## a single Pd adatom on Ag(111)
r2SCAN+rVV10 results
d(ad–Ag), shortest, most stable site: 2.62 Å
vertical distance above the outermost atom of the clean surface, at the minimum-energy site: 1.94 Å
q$_{Bader}$ at the most stable adsorption site: -0.16 e
adatom local spin magnetic moment, magnitude, by Hirshfeld analysis at the energetically most favourable site: 0.00 μB
relative energy of the hcp site with respect to the fcc site: 0.032 eV

## one Cu atom adsorbed on two Ag monolayers grown pseudomorphically on W(110)
r2SCAN+rVV10 results
remark: a lower site may have been missed; the added element's arrangement is assumed
d(ad–Ag), shortest, most stable site: 2.54 Å
vertical distance above the outermost atom of the clean surface, at the minimum-energy site: 1.73 Å
q$_{Bader}$ at the most stable adsorption site: 0.03 e
adatom local spin magnetic moment, magnitude, by Hirshfeld analysis at the energetically most favourable site: 0.00 μB

## one Ru atom adsorbed on two Ag monolayers grown pseudomorphically on Mo(110)
r2SCAN+rVV10 results
remark: the added element's arrangement is assumed
nearest-neighbour distance to Ag at the saddle point for the most facile hop: 2.63 Å
Δz from the clean surface's topmost atom, at the saddle point of the hop with the lowest activation energy: 2.05 Å
q$_{Bader}$(TS), lowest-barrier hop: 0.15 e
adatom spin moment magnitude (Hirshfeld) at the lowest-barrier hopping saddle point: 2.85 μB

## single Ag adatom on a 1-ML pseudomorphic Ag film on Pt(111)
DFT (PBEsol) results
remark: the added element's arrangement is assumed
nearest-neighbour distance to Ag at the saddle point for the most facile hop: 2.64 Å
Δz from the clean surface's topmost atom, at the saddle point of the hop with the lowest activation energy: 2.14 Å
q$_{Bader}$(TS), lowest-barrier hop: 0.07 e
adatom spin moment magnitude (Hirshfeld) at the lowest-barrier hopping saddle point: 0.00 μB

## single Ag adatom on a 1-ML pseudomorphic Ag film on Ru(0001)
r2SCAN+rVV10 results
remark: the added element's arrangement is assumed
d(ad–Ag), shortest, most stable site: 2.72 Å
vertical distance above the outermost atom of the clean surface, at the minimum-energy site: 2.20 Å
q$_{Bader}$ at the most stable adsorption site: 0.05 e
adatom local spin magnetic moment, magnitude, by Hirshfeld analysis at the energetically most favourable site: 0.00 μB
relative energy of the hcp site with respect to the fcc site: 0.012 eV